DFT results

## orthorhombic W2CoB2 (space group Immm, no. 71), no spin
r²SCAN results
volumetric mass density: 14.65 g/cm^3
energy of cohesion: 7.03 eV per atom
density of states at the Fermi level: 0.471 per eV per atom

## NaCl-type LaTe
r2SCAN+rVV10 results
volumetric mass density: 6.56 g/cm^3
formation energy ΔEcp relative to the most competing phases: -109 meV atom⁻¹
energy of cohesion: 5.21 eV per atom
density of states at the Fermi level: 0.69 per eV per atom
observed: density 6.68 g/cm³ (cubic, theoretical density)

## monoclinic C2H7N (space group P21/c, no. 14)
r2SCAN+rVV10 results
volumetric mass density: 1.02 g/cm^3
formation energy ΔEcp relative to the most competing phases: 62 meV atom⁻¹
energy of cohesion: 3.87 eV per atom

## BaPdF4 (space group I4/mcm)
r²SCAN results
volumetric mass density: 5.11 g/cm^3
formation energy ΔEcp relative to the most competing phases: -10 meV atom⁻¹
energy of cohesion: 4.43 eV per atom
observed: density 5.17 g/cm³ (KBrF4 type, pycnometry)

## rhombohedral NaNi2SbO6 (space group R3, no. 146)
PBE results
volumetric mass density: 5.49 g/cm^3
energy of cohesion: 4.27 eV per atom

## monoclinic Mn4WN5 (space group P21, no. 4)
r²SCAN results
volumetric mass density: 6.36 g/cm^3
energy of cohesion: 5.04 eV per atom

## IrO2 (space group P42/mnm)
r²SCAN results
volumetric mass density: 11.70 g/cm^3
formation energy ΔEcp relative to the most competing phases: -490 meV atom⁻¹
energy of cohesion: 5.22 eV per atom
density of states at the Fermi level: 0.47 per eV per atom
observed: density 11.7 g/cm³, cohesive energy 4.6736 eV per atom (tetragonal, 0 K)

## PbF2 (space group P42/mnm)
r2SCAN+rVV10 results
volumetric mass density: 6.75 g/cm^3
energy of cohesion: 4.09 eV per atom
observed: PbF2 (phase not stated): density 8.24 g/cm³ (298 K), cohesive energy 3.51 eV per atom (heats of formation)

## tetragonal TlCl2 (space group I41/a, no. 88)
rev-vdW-DF2 results
volumetric mass density: 4.83 g/cm^3
formation energy ΔEcp relative to the most competing phases: 3 meV atom⁻¹
observed: density 4.64 g/cm³ (scheelite type)

## orthorhombic K2AgVS4 (space group Fddd, no. 70)
r2SCAN+rVV10 results
volumetric mass density: 2.99 g/cm^3
formation energy ΔEcp relative to the most competing phases: -12 meV atom⁻¹
energy of cohesion: 3.89 eV per atom

## cubic K2CrReO6 (space group Fm-3m, no. 225)
HSE06 results
volumetric mass density: 5.92 g/cm^3

## triclinic Cu2Mn3F10 (space group P-1, no. 2)
r2SCAN+U results
volumetric mass density: 4.54 g/cm^3

## CrTc (space group Pm-3m)
r²SCAN results
volumetric mass density: 9.49 g/cm^3
formation energy ΔEcp relative to the most competing phases: 141 meV atom⁻¹
energy of cohesion: 4.73 eV per atom
density of states at the Fermi level: 0.94 per eV per atom

## monoclinic Rb5K5Cd3O8 (space group Cm, no. 8)
r²SCAN results
volumetric mass density: 4.15 g/cm^3
formation energy ΔEcp relative to the most competing phases: 45 meV atom⁻¹
energy of cohesion: 2.82 eV per atom

## monoclinic LiMn2Ga2As4 (space group C2, no. 5)
r²SCAN results
volumetric mass density: 4.74 g/cm^3
energy of cohesion: 3.19 eV per atom
density of states at the Fermi level: 0.24 per eV per atom

## triclinic CuMnF6 (space group P-1, no. 2)
r²SCAN results
volumetric mass density: 4.22 g/cm^3
formation energy ΔEcp relative to the most competing phases: -56 meV atom⁻¹
energy of cohesion: 3.90 eV per atom

## orthorhombic PtIrSbTe2 (space group Pna21, no. 33)
r2SCAN+rVV10 results
volumetric mass density: 11.23 g/cm^3
formation energy ΔEcp relative to the most competing phases: 123 meV atom⁻¹
energy of cohesion: 4.62 eV per atom
density of states at the Fermi level: 0.23 per eV per atom

## tetragonal CsBrF (space group I4/mmm, no. 139)
r²SCAN results
volumetric mass density: 4.16 g/cm^3
formation energy ΔEcp relative to the most competing phases: -18 meV atom⁻¹
energy of cohesion: 2.93 eV per atom

## tetragonal Na2CdCl4 (space group I-42d, no. 122)
r2SCAN+rVV10 results
volumetric mass density: 2.92 g/cm^3
energy of cohesion: 3.06 eV per atom

## tetragonal LiSr2ReO6 (space group I4/m, no. 87)
r²SCAN results
volumetric mass density: 6.33 g/cm^3
energy of cohesion: 5.55 eV per atom

## cubic Ba2SbI (space group Fm-3m, no. 225)
r2SCAN+rVV10 results
volumetric mass density: 5.68 g/cm^3
formation energy ΔEcp relative to the most competing phases: 76 meV atom⁻¹
energy of cohesion: 3.77 eV per atom

## triclinic Sc2V7O10 (space group P1, no. 1)
r2SCAN+U results
volumetric mass density: 5.01 g/cm^3
formation energy ΔEcp relative to the most competing phases: 23 meV atom⁻¹

## TeOBr2Cl2 (space group P1)
optB86b-vdW results
volumetric mass density: 3.66 g/cm^3

## Y2Be7S (space group R32)
r²SCAN results
volumetric mass density: 3.27 g/cm^3
formation energy ΔEcp relative to the most competing phases: 286 meV atom⁻¹
energy of cohesion: 4.10 eV per atom
density of states at the Fermi level: 0.38 per eV per atom

## ScOCl (space group Pmmn)
r²SCAN results
volumetric mass density: 2.78 g/cm^3
formation energy ΔEcp relative to the most competing phases: -42 meV atom⁻¹
energy of cohesion: 5.99 eV per atom

## VFe2Ni (space group F-43m)
r²SCAN results
volumetric mass density: 7.73 g/cm^3
formation energy ΔEcp relative to the most competing phases: 142 meV atom⁻¹
energy of cohesion: 4.67 eV per atom
density of states at the Fermi level: 1.06 per eV per atom

## monoclinic FeCl3 (space group C2/c, no. 15)
r2SCAN+U+rVV10 results
volumetric mass density: 2.81 g/cm^3
observed: FeCl3 (hexagonal, R-3): density 2.9 g/cm³ (298 K)

## NbPd2 (space group Immm)
r²SCAN results
volumetric mass density: 10.87 g/cm^3
formation energy ΔEcp relative to the most competing phases: -37 meV atom⁻¹
energy of cohesion: 5.31 eV per atom
density of states at the Fermi level: 0.58 per eV per atom

## La2ScTiO6 (space group P21/c)
r²SCAN results
volumetric mass density: 6.01 g/cm^3
formation energy ΔEcp relative to the most competing phases: 9 meV atom⁻¹
energy of cohesion: 7.03 eV per atom

## monoclinic LiMnO2 (space group P21/c, no. 14)
r2SCAN+U+rVV10 results
volumetric mass density: 4.41 g/cm^3
formation energy ΔEcp relative to the most competing phases: -36 meV atom⁻¹
observed: LiMnO2 (orthorhombic, Pmmn): density 4.2 g/cm³

## CsCl-type LaTl (space group Pm-3m, no. 221)
r²SCAN results
volumetric mass density: 9.06 g/cm^3
formation energy ΔEcp relative to the most competing phases: -24 meV atom⁻¹
energy of cohesion: 3.54 eV per atom
density of states at the Fermi level: 0.72 per eV per atom

## tetragonal Al(OH)F2 (space group I4122, no. 98)
PBE results
volumetric mass density: 2.23 g/cm^3
formation energy ΔEcp relative to the most competing phases: 10 meV atom⁻¹
energy of cohesion: 4.91 eV per atom